Calculated properties

formula & space group & case & functional & remark & density of states within about 0.4 eV of the Fermi level [states/eV per atom] \\
\hline
Al2 Pt1 V1 & P4/mmm & gold atom occupying a platinum lattice site (Au(Pt)), 1-in-8 replacement & DFT-PBEsol & doubtful: the average over energy may be far from the value at the Fermi level itself, and can even change the other way & 0.758 \\
Cu2 Ga1 Ru1 Sc4 & R-3m & - & WC & - & 0.619 \\